{"formula": "wurtzite AlN doped with 25% B on the cation sites, with the dopants aligned in continuous columns along the c axis", "case": "Al36B12N48 cell at zero stress, uniform ferroelectric switching through the h-BN-like structure", "xc": "DFT (r2SCAN)", "c-axis spontaneous polarization, half the polarization change on switching [μC/cm²]": 145.3}
{"formula": "wurtzite-structure AlN with 50% of its cation sites occupied by Sc", "case": "(0001) thin film, in-plane biaxial strain -3%, one Al24Sc24N48 quasirandom supercell, homogeneous ferroelectric switching along the path through the planar h-BN-like configuration", "xc": "DFT (r2SCAN)", "c-axis spontaneous polarization, half the polarization change on switching [μC/cm²]": 112.9}
{"formula": "wurtzite GaN", "case": "(0001) film at -3% biaxial strain, uniform polarization reversal through the layered hexagonal structure", "xc": "DFT (LDA)", "c-axis spontaneous polarization, half the polarization change on switching [μC/cm²]": 150.0}
{"formula": "wurtzite-structure Al0.83Sc0.17N with 8.33% of its cation sites occupied by Gd", "case": "unstressed, one Al36Sc8Gd4N48 SQS, uniform polarity inversion across the flat-layer hexagonal state", "xc": "r2SCAN+rVV10", "c-axis spontaneous polarization, half the polarization change on switching [μC/cm²]": 115.6, "average anion displacement during polarization switching, measured against the cations [Å]": 1.111, "effective charge per anion over the polarization reversal path [e]": -2.99}
{"formula": "ZrO2 in the polar orthorhombic phase (space group Pca2_1, No. 29) with uncompensated V_O on 3.12% of O sites", "case": "polarization flipped uniformly in a stress-free Zr32O62 cell, polar layers and nonpolar spacers trading roles", "xc": "r2SCAN+rVV10", "remark": "not checked against measurements; an electronic state is unsure", "c-axis spontaneous polarization, half the polarization change on switching [μC/cm²]": 54.9}
{"formula": "AlN (wurtzite), B content 8.33% of all cation sites, adjacent basal planes filled in turn by B", "case": "Al44B4N48 cell at zero stress, uniform ferroelectric switching through the h-BN-like structure", "xc": "DFT (PBEsol)", "c-axis spontaneous polarization, half the polarization change on switching [μC/cm²]": 138.5}
{"formula": "wurtzite AlN doped with 8.33% Y on the cation sites, with the dopants aligned in continuous columns along the c axis", "case": "Al44Y4N48 cell at zero stress, uniform ferroelectric switching through the h-BN-like structure", "xc": "DFT (LDA)", "c-axis spontaneous polarization, half the polarization change on switching [μC/cm²]": 128.5}
{"formula": "wurtzite-structure GaN with 33.3% of its cation sites occupied by Y", "case": "(0001) thin film, in-plane biaxial strain +1%, one Ga32Y16N48 quasirandom supercell, homogeneous ferroelectric switching along the path through the planar h-BN-like configuration", "xc": "DFT (PBEsol)", "c-axis spontaneous polarization, half the polarization change on switching [μC/cm²]": 100.6}